crystal & space group & system & functional & remark & E$_{form}$ [eV atom⁻¹] \\
\hline
CBr$_{3}$F$_{3}$Si & C2/m & - & SCAN+rVV10 & doubtful: it includes the strain energy of another functional's geometry & -1.40 \\
Re$_{5}$Fe & Cmmm & - & AM05 & doubtful: it includes the strain energy of another functional's geometry & 0.09 \\
CoIr3Ge2 & P-6m2 & - & PET-OMat-S (machine-learned potential) & - & 0.00 \\
Sb6TeO12 & R-3 & - & MS2 & - & -1.36 \\
Ta3NbSi2 & Cmcm & - & BEEF-vdW & - & -0.57 \\
Ni$_{2}$MnFe & Pmmm & - & r2SCAN & doubtful: it includes the strain energy of another functional's geometry & -0.05 \\
GdLa3O & P4/mmm & - & r2SCAN & - & -1.23 \\
Ag3TeO3F3 & R3 & - & r2SCAN+rVV10 & - & -1.10 \\
Mn2S3 & R-3c & - & PBEsol & - & -0.68 \\
TaPt$_{3}$S$_{3}$Se$_{5}$ & P3m1 & - & optB86b-vdW & doubtful: it includes the strain energy of another functional's geometry & -0.49 \\
Cd$_{6}$Zn$_{2}$Se$_{5}$Te$_{3}$ & P3m1 & - & PBEsol & - & -0.48 \\
Ba2IrO6 & Fm-3m & - & LDA & doubtful: it includes the strain energy of another functional's geometry & -2.08 \\
Ti$_{6}$AlInN$_{2}$ & P4/mmm & - & PBEsol & - & -1.03 \\
NbMn$_{3}$Ga$_{2}$C$_{2}$ & P3m1 & spin-polarized, FM & SOGGA & doubtful: it includes the strain energy of another functional's geometry & -0.28 \\
Sr$_{2}$CrTaO$_{6}$ & P4/mbm & - & PBEsol & not the ground state & -2.88 \\
Sr$_{2}$Au$_{2}$Bi & Immm & - & PBEsol & - & -0.74 \\
ScSbGa2O6 & R3 & - & r2SCAN & - & -2.25 \\
TiMo$_{3}$SSe$_{7}$ & Pm & - & vdW-DF2 & - & -0.68 \\
YO$_{3}$ & Cmcm & - & MACE-MPA-0 (machine-learned potential) & - & -2.24 \\
ZrPdSi & Pnma & - & PET-OMat-S (machine-learned potential) & - & -1.00 \\
In$_{6}$P$_{3}$AsSb$_{2}$ & P3m1 & - & PET-OMat-S (machine-learned potential) & - & -0.15 \\
RhPt5Cu4 & P4/mmm & - & PET-OMat-S (machine-learned potential) & - & -0.11 \\
Na$_{2}$CeN$_{2}$ & P$\bar{3}$m1 & - & HSE06 & doubtful: it includes the strain energy of another functional's geometry & -0.70 \\
Ir$_{7}$Pd$_{2}$ & P$\bar{6}$2m & - & PBEsol & - & 0.23 \\
Pb$_{2}$Sn$_{2}$MgCdTe$_{6}$ & C2 & - & PET-OMAD-S (machine-learned potential) & - & -0.39 \\
BaMn$_{2}$F$_{6}$ & P$\bar{3}$1m & - & PBEsol & - & -2.81 \\
Fe$_{4}$Ni$_{2}$AlGa & P$\bar{4}$m2 & - & r2SCAN & - & -0.24 \\
Cu$_{2}$STe & I$\bar{4}$2d & - & r2SCAN+rVV10 & - & -0.19 \\
PbCdSSe & P2/m & - & r2SCAN & - & -0.60 \\
Ag3Ge & Pm-3m & - & SOGGA11 & doubtful: it includes the strain energy of another functional's geometry & 0.07 \\
Ag$_{2}$VPO$_{6}$ & C2/m & - & MS2 & doubtful: it includes the strain energy of another functional's geometry & -1.69 \\
InCr$_{4}$NiSe$_{8}$ & F$\bar{4}$3m & - & MACE-MPA-0 (machine-learned potential) & - & -0.49 \\